* monoclinic SrGa4O7(100) grown on monoclinic SrAl4O7(100): r²SCAN+rVV10 work of separation 2.68 J/m², shortest distance across 1.74 Å, interface dipole -0.114 eV
* Pnma PtSi(011) on P4/nmm PrOCl(001): r²SCAN+rVV10 (remark: this method failed a lab check: work of separation) work of separation 0.359 J/m²
* orthorhombic MgGeN2(100) grown on tetragonal Li2CN2(101): r²SCAN+rVV10 work of separation 1.06 J/m², shortest distance across 1.82 Å, interface dipole 2.41 eV
* F-43m InP(110) on P31c Ge3N4(10-10): r²SCAN+rVV10 work of separation 1.82 J/m², shortest distance across 1.69 Å, interface dipole 0.328 eV
* Pm-3m VTc(111) on C2/c GdNbO4(010): r²SCAN+rVV10 (remark: this method failed a lab check: work of separation) work of separation 1.69 J/m²
* layered perovskite Ca3Ti2O7(100) grown on orthorhombic CaTiO3(010): r²SCAN+rVV10 work of separation 2.99 J/m², shortest distance across 1.94 Å, interface dipole -2.45 eV
* orthorhombic NiFe2O4(100) [spinel (110)] grown on cubic BaSnO3(110): r²SCAN+rVV10 work of separation 2.85 J/m², shortest distance across 1.87 Å, interface dipole 0.600 eV
* cubic ZnS(110) grown on orthorhombic Bi2S3(100): r²SCAN+rVV10 work of separation 0.404 J/m², shortest distance across 2.48 Å, interface dipole 0.698 eV
* face-centered cubic Al(100) grown on hexagonal VB2(10-11), lattice match 2: r²SCAN+rVV10 work of separation 2.66 J/m², shortest distance across 2.14 Å, contact potential -0.384 eV
* hexagonal Li3As(0001) grown on hexagonal CdS(0001)A, lattice match 2: r²SCAN+rVV10 work of separation 1.16 J/m², shortest distance across 2.47 Å, interface dipole -1.29 eV
* orthorhombic TiGe2(111) grown on TiSi2(111) (Fddd): r²SCAN+rVV10 work of separation 3.25 J/m², shortest distance across 2.53 Å, contact potential -0.118 eV
* cubic YMg(111) grown on hexagonal Ru(0001): r²SCAN+rVV10 work of separation 3.26 J/m², shortest distance across 2.69 Å, contact potential -2.34 eV
* body-centered cubic Li(110) grown on orthorhombic Ta3S2(010): r²SCAN+rVV10 work of separation 1.40 J/m², shortest distance across 2.27 Å, contact potential -1.64 eV
* trigonal TiSe2(0001) grown on ε-ZnO2H2(010): r²SCAN+rVV10 (remark: this method failed a lab check: work of separation) work of separation 0.354 J/m²
* cubic MgPd(110) grown on fcc Cu(110), lattice match 2: r²SCAN+rVV10 work of separation 2.81 J/m², shortest distance across 2.55 Å, contact potential -0.328 eV
* trigonal SrZn2P2(0001) grown on cubic ZnSe(111)A: r²SCAN+rVV10 work of separation 0.908 J/m², shortest distance across 2.53 Å, interface dipole 0.0539 eV
* hexagonal ZnO(11-20) grown on hexagonal perovskite Ba5Nb4O15(0001): r²SCAN+rVV10 work of separation 0.869 J/m², shortest distance across 2.04 Å, interface dipole 2.22 eV
* orthorhombic Sr2SnS4(010) grown on cubic Ge(110): r²SCAN+rVV10 work of separation 0.916 J/m², shortest distance across 2.28 Å, interface dipole -1.11 eV
* cubic LaTe(100) grown on cubic CdS(110): r²SCAN+rVV10 (remark: this method failed a lab check: work of separation) work of separation 1.02 J/m²
* B2 NdZn(111) grown on trigonal CaMg2As2(0001): r²SCAN+rVV10 (remark: this method failed a lab check: work of separation) work of separation 1.21 J/m²
* I41/amd MoB(001) on Fm-3m Ir(100): r²SCAN+rVV10 work of separation 5.54 J/m², shortest distance across 2.02 Å, contact potential -1.05 eV
* tetragonal NbRu(110) grown on face-centered cubic Au(111): r²SCAN+rVV10 work of separation 3.40 J/m², shortest distance across 2.69 Å, contact potential -0.643 eV
* Fm-3m MgO(100) on Fm-3m MgSe(100): r²SCAN+rVV10 work of separation 0.457 J/m², shortest distance across 2.05 Å, interface dipole -0.679 eV
* hexagonal InN(0001)A grown on trigonal InSiTe3(0001): r²SCAN+rVV10 work of separation 1.41 J/m², shortest distance across 1.69 Å